Computed values

formula; symmetry; functional; result
CaSeO3; P21/c; r²SCAN+rVV10; "elastic stiffness constant C44 22.1 GPa; elastic stiffness constant C55 8.5 GPa; elastic stiffness constant C66 10.1 GPa; elastic stiffness constant C15 -1.3 GPa; elastic stiffness constant C25 -2.5 GPa; elastic stiffness constant C35 -0.4 GPa"
TiTaMnRu; F-43m; r²SCAN; "450 nm reflectance 63 %; 550 nm reflectance 62 %; 633 nm reflectance 60 %; 650 nm reflectance 59 %"
ZrTaN; P4/nmm; r²SCAN; "elastic stiffness constant C11 316 GPa; elastic stiffness constant C12 163 GPa; elastic stiffness constant C13 164 GPa; elastic stiffness constant C33 432 GPa; elastic stiffness constant C44 111 GPa; elastic stiffness constant C66 137 GPa"
Cd2Na2PoO6; C2/m; r²SCAN shifted to the HSE06 gap; "refractive index along c* at a wavelength of 589 nm 1.94; a-axis refractive index at 589 nm 2.03; nb(589 nm) 2.04"
ZnNi9Co2; P4/mmm; r²SCAN with spin–orbit coupling; "orbital moment of Co for c-axis magnetisation 0.078 Bohr magnetons; orbital moment of Co for a-axis magnetisation 0.081 Bohr magnetons"
AcLi2PO; Cmcm; r²SCAN with spin–orbit coupling; r2SCAN+SOC band gap 0.63 eV
Ni2Ti3; Pmmm; r²SCAN; DOS at the Fermi level 0.97 per eV per atom
C13H9Fe2NO6S; P-1; r²SCAN+rVV10; "C 2p orbital occupancy per atom 2.5; occupied C 2p band centre relative to the VBM -5.77 eV; O 2p orbital occupancy per atom 4.4; occupied O 2p band centre relative to the VBM -6.40 eV; S 3p orbital occupancy per atom 4.2; occupied S 3p band centre relative to the VBM -3.25 eV"